DFT results

Task: estimate the binary-encounter-Bethe (BEB) theory on Hartree-Fock orbitals with an ωB97M-V threshold result for gaseous Al(O2CH) (name: (formato)aluminium) (remark: not checked against measurements).
Answer: total electron-impact ionization cross section at 10 eV 0.396 Å², total electron-impact ionization cross section at 12 eV 0.955 Å², total electron-impact ionization cross section at 15 eV 1.73 Å², total electron-impact ionization cross section at 20 eV 3.10 Å², total electron-impact ionization cross section at 30 eV 5.20 Å² and total electron-impact ionization cross section at 50 eV 6.90 Å²

Task: estimate the r2SCAN result for a vacancy of O next to a vacancy of O in wurtzite BeO (space group P63mc) (charge +2) (remark: such values missed their lab check).
Answer: initial-state O 1s binding-energy shift from the perfect crystal (mean over 2 atoms 2.3 Å from the defect's centre, the lower in value of 2 sorts there) 1.31 eV, initial-state O 1s binding-energy shift from the perfect crystal (mean over 2 atoms 2.3 Å from the defect's centre, the higher in value of 2 sorts there) 1.52 eV, initial-state O 1s binding-energy shift from the perfect crystal (mean over 2 atoms 3.3 Å from the defect's centre) 1.52 eV, initial-state O 1s binding-energy shift from the perfect crystal (mean over 2 atoms 3.5 Å from the defect's centre) 0.94 eV and initial-state O 1s binding-energy shift from the perfect crystal (one atom 3.9 Å from the defect's centre) 1.47 eV

Q: What does RPBE//r2SCAN+rVV10 give for the reaction H* + H* → H2(g) (recombinative desorption) at the two atoms of one dimer (Ge-H and Ge-H) on clean Ge(001)-(2×1) apart from the reaction site (surface supercell of 2.56 nm²) (remark: r2SCAN+rVV10 missed its lab check on barriers; a higher saddle may lie on the way; other bonds change too; the surface rearranged as it relaxed)?
A: The activation barrier is 1.74 eV and the reverse barrier (from the adsorbed products) is 1.03 eV.

Task: estimate the r2SCAN result for a Ga atom (bonded to 4 O; 3.85 Å from the defect) at an O vacancy holding one H (charge +1; as H on metal; the missing O was bonded to 3 In; nearest metals In at 2.1 Å, In at 2.2 Å, In at 2.6 Å, Zn at 3.3 Å and Zn at 3.5 Å) in amorphous 3:1:2 indium-gallium-zinc oxide (remark: not checked against measurements; a learned potential made the glass; without the cell's charged background, about 0.2 eV higher per unit of positive charge; with the core hole its sign may differ).
Answer: initial-state Ga 1s binding-energy shift (relative to its element's mean in the defect-free film) 0.39 eV and initial-state Ga 1s binding-energy shift (relative to the same atom without the defect) -0.02 eV

Q: What does r2SCAN give for Ga-site Cu in the core of the 30° Ga-core Shockley partial in GaAs (space group F-43m) (Burgers vector 1/6⟨112⟩, line along ⟨110⟩, glide plane (111), core structure: glide set, with its core atoms paired along the line, one defect per 16.0 Å of line) (remark: this method missed its lab check in Si)?
A: The binding energy to the dislocation (positive if they attract, Fermi level at mid-gap, charge 0 at the core and -2 in the bulk) is 0.72 eV, the binding energy to the dislocation (positive if they attract, charge 0) is 1.15 eV and the binding energy to the dislocation (positive if they attract, charge -2) is -0.06 eV.

Q: What does transition-state theory on RPBE with rev-vdW-DF2's prefactor give for a single adsorbed niobium atom on bare (0001)-oriented theta-TaN terminated by its tantalum plane (remark: the same calculation in r2SCAN+rVV10 missed its lab check on barriers)?
A: The rate per path of hopping in the easiest direction (25 °C) is 1.3e+10 s⁻¹ and the rate per path of hopping in the easiest direction (100 °C) is 3.4e+10 s⁻¹.

Q: What does ωB97X-D3(BJ) give for gaseous MoOS⁻ (quartet, anion of: oxosulfidomolybdenum)?
A: The zero-point energy is 0.101 eV.

Task: estimate the r2SCAN result for MoSi$_{2}$ (space group I4/mmm) (C11b phase, pure shear stress on the (001) plane in the [110] direction).
Answer: distance between the Si-Si neighbours that the load stretches most (at 17.5% shear strain) 2.921 Å, distance between the Si-Si neighbours that the load stretches most (at 21% shear strain) 2.992 Å, distance between the Si-Si neighbours that the load stretches most (at 24.5% shear strain) 3.096 Å, distance between the Si-Si neighbours that the load stretches most (at 26.2% shear strain) 3.158 Å and distance between the Si-Si neighbours that the load stretches most (at 28% shear strain) 3.306 Å

Task: estimate the RPBE//rev-vdW-DF2 result for CH$_{3}$Cl* dissociation to CH$_{3}$* and Cl* on the Mo/N termination of β-Mo$_{2}$N(001).
Answer: activation barrier from the adsorbed reactant 0.44 eV and energy of the transition state relative to the gas-phase reactant 0.32 eV

Task: estimate the HSE06 ΔSCF on r2SCAN geometries result for an interstitial H atom complexed with interstitial O in bixbyite In$_{2}$O$_{3}$ (space group Ia-3) (charge -1, atom: O with 1 H at 0.97 Å, 3 In at 2.19 to 2.20 Å and 3 O at 2.43 to 2.44 Å, part of the defect) (remark: such values missed their lab check).
Answer: core-level O 1s binding-energy shift (relative to the perfect crystal) 0.59 eV

Task: estimate the harmonic transition-state theory on RPBE//rev-vdW-DF2 result for the reaction Si2Cl6* → 2 SiCl3* on Ni/Si-terminated NiSi(111) precovered with 2.6 Si per nm² (1.16 nm² cell) (remark: only an estimate, as no saddle converged; may be too fast, as any rise to the separated fragments isn't counted; the reactant is unbound in this method, so this means little).
Answer: log10 of the forward rate constant in s⁻¹ (200 °C) -3.2, log10 of the forward rate constant in s⁻¹ (300 °C) -0.3 and log10 of the forward rate constant in s⁻¹ (400 °C) 1.7

Q: What does HSE06 on r2SCAN+rVV10 geometries give for a free-standing (100) slab of tetragonal (P42/nmc) HfO$_{2}$ with 8 cation layers (indexed in a 3.6 × 3.6 × 5.2 Å basis, double-sided replacement of oxygen with NH, 3 per side per 37 Å² cell) (remark: not checked against measurements; it may have no barrier to the lower form; only metastable)?
A: The surface energy (mean of both faces, relative to the crystal and free NH3 and H2O at 0 K) is 2.61 J/m² and the energy relative to the bulk monoclinic (P21/c) phase and free NH3 and H2O at 0 K is 904.4 meV per cation.

Task: estimate the RPBE//rev-vdW-DF2 result for the bond scission of adsorbed CH$_{3}$ that gives CH$_{2}$* and H* on iridium (211) (remark: not checked against measurements).
Answer: reaction energy (each species adsorbed separately) -0.40 eV

Q: What does PBEsol give for rutile-type TiO$_{2}$ with 2 substitutional Bi on the Ti sublattice and 1 vacancy on the O sublattice per 16-formula-unit cell (most stable configuration found, cell and ions fully relaxed, Cm symmetry, ideal rutile axes (a ≤ b)) (remark: not checked against measurements; the rutile cell can't hold a distortion that may lower it; the cell is polar, so this may be a frozen ferroelectric's response; undoped rutile TiO2 comes out much too soft; includes local shifts around the defects)?
A: The ionic polarization from formal charges is 9.5 μC/cm².

Task: estimate the B2GP-PLYP-D3(BJ)//ωB97X-D3(BJ) result for the gas-phase dissociative electron attachment e⁻ + SiH(OSiH3) → Si(OSiH3)⁻ + H (remark: not checked against measurements).
Answer: thermochemical threshold energy at 0 K 2.36 eV

Task: estimate the PBE0-D3(BJ)//ωB97X-D3(BJ) result for the gas-phase dissociative ionization e⁻ + RuCp(CO)2 → Ru(CO)2 + Cp⁺ + 2 e⁻ (remark: not checked against measurements).
Answer: thermochemical threshold energy at 0 K 12.31 eV